Computed values

We ran ωB97M-V/C-PCM//B3LYP-D4 on the aqueous cleavage of the Ti-N bond of Ti(NH2)3-NHTi(NH2)3 (a cluster model of a nitrogen-rich nitride of Ti) by H2O2 (keeping its O-O bond) (pathway with the entering group first bound to the metal, at 1 M etchant with 3 more explicit waters) (remark: this method missed its lab check; includes the metal's uptake of water; the metal may hold too few waters; forms with a further bridge, which can be much lower, were left out) and found that its G_rel of the 4th TS (Ti–N bond-breaking step, 25 °C, separated reactants as reference) is -404.9 kJ/mol.
We ran ωB97M-V/SMD//B3LYP-D4 on the Si–O bond-breaking reaction of HF with the gallium silicate cluster SiF3-OGa(OH)2(H2O) in water (3 additional explicit water molecules, 1 M etchant, associative mechanism) (remark: this method missed its lab check; in ωB97M-V/SMD it lies below a neighboring minimum, so is no barrier from that side; includes the metal's uptake of water; the metal may hold too few waters; forms with a further bridge, which can be much lower, were left out) and found that its Gibbs free energy of the fourth transition state (H transfer) relative to the separated reactants at 25 °C is -32.5 kJ/mol.
We ran LC-ωPBE-D3(BJ)/SMD//B3LYP-D4 on the aqueous cleavage of the Al-O bond of Al(OH)2(H2O)-OAl(OH)2(H2O) (a cluster model of Al2O3) by HO2⁻ (keeping its O-O bond) (3 further explicit waters, etchant at 1 mol/L, a path on which the metal first binds the new group) (remark: this method missed its lab check; includes the metal's uptake of water; the metal may hold too few waters; forms with a further bridge, which can be much lower, were left out) and found that its G_rel of the 4th TS (Al–O bond-breaking step, 25 °C, separated reactants as reference) is -11.6 kJ/mol and its G_rel of the product complex (25 °C, reference: infinitely separated reactants) is -33.8 kJ/mol.
We ran PBE0-D3(BJ)/SMD//B3LYP-D4 on Si-N bond breaking by H2O (aqueous, Si3N4 cluster model Si(NH2)2(OH)-NHSiH3) (+2 explicit H2O, pure H2O, associative) (remark: this method missed its lab check) and found that its G_rel of the 4th TS (Si–N bond-breaking step, 25 °C, separated reactants as reference) is 31.6 kJ/mol and its G_rel of the product complex (25 °C, reference: infinitely separated reactants) is -31.9 kJ/mol.
When Si–N bond rupture upon H3PO4 attack on the silicon nitride model compound Si(NH2)3-NH2 in aqueous media (4 additional explicit water molecules, 1 M etchant, associative mechanism) is calculated with PBE0-D3(BJ)/SMD//B3LYP-D4 (remark: this method missed its lab check), the relative Gibbs energy of TS4 (Si-O bond forming, 25 °C, separated reactants = 0) is -35.0 kJ/mol, the relative Gibbs energy of intermediate 4 (adduct, 25 °C, separated reactants taken as zero) is -103.4 kJ/mol, the G(TS5) − G(separated reactants) for H transfer at 25 °C is -76.0 kJ/mol, the Gibbs free energy of the fifth intermediate (adduct) relative to the separated reactants at 25 °C is -132.5 kJ/mol, the Gibbs energy of the sixth activated complex (Si-N cleavage) minus the summed Gibbs energies of the isolated reactants at 25 °C is -79.8 kJ/mol and the G_rel of the product complex (25 °C, reference: infinitely separated reactants) is -140.9 kJ/mol.
We ran PBE0-D3(BJ)/SMD//B3LYP-D4 on the splitting of the silicon model compound Si(SiH3)F2-SiH3 at the Si-Si bond by the HF2⁻ anion in water (6 additional explicit water molecules, 1 M etchant, associative mechanism) (remark: this method missed its lab check; in ωB97M-V/SMD it lies below a neighboring minimum, so is no barrier from that side) and found that its Gibbs free energy of the fourth transition state (2 H transfers) relative to the separated reactants at 25 °C is 28.2 kJ/mol.
We ran ωB97M-V/SMD//B3LYP-D4 on the Si-N bond-breaking reaction in wet etching of silicon nitride (modeled as a Si(NH2)2F-NHSiH3 cluster) by aqueous HF2⁻ with NH4⁺ (1 M pre-complexed etchant, +3 explicit H2O, associative route) (remark: this method missed its lab check) and found that its Gibbs free energy of the fourth transition state (H transfer) relative to the separated reactants at 25 °C is -48.5 kJ/mol, its relative Gibbs energy of intermediate 4 (adduct, 25 °C, separated reactants taken as zero) is -68.1 kJ/mol, its G(TS5) − G(separated reactants) for H transfer at 25 °C is -24.3 kJ/mol, its Gibbs free energy of the fifth intermediate (adduct) relative to the separated reactants at 25 °C is -57.6 kJ/mol and its Gibbs energy of the sixth activated complex (Si-N cleavage) minus the summed Gibbs energies of the isolated reactants at 25 °C is -29.3 kJ/mol.
When the aqueous cleavage of the Sn-O bond of Sn(OH)3-OSn(OH)3 (a cluster model of SnO2) by HF2⁻ (6 further explicit waters, etchant at 1 mol/L, a path on which the metal first binds the new group) is calculated with LC-ωPBE-D3(BJ)/SMD//B3LYP-D4 (remark: this method missed its lab check; no saddle was found, so a constrained structure stands in for it; includes the metal's uptake of water; the metal may hold too few waters; forms with a further bridge, which can be much lower, were left out), the G_rel of the 4th TS (Sn–O bond-breaking step, 25 °C, separated reactants as reference) is -102.6 kJ/mol.